First-principles data

hydroxylated α-Al2O3(0001), with 15.3 bridging OH per nm², I atom (bonded to Si; accepting 2 H bonds from O; one of 2 alike) of intact adsorbed SiH2I2, coverage 0.73 per nm² by r2SCAN+rVV10 → bond distance R(I–Si) 2.75 Å, minimum H···A hydrogen-bond distance with this atom as acceptor A and O as donor 2.52 Å, height z (z = 0 at the top heavy atom of the adsorbate-free surface) 3.2 Å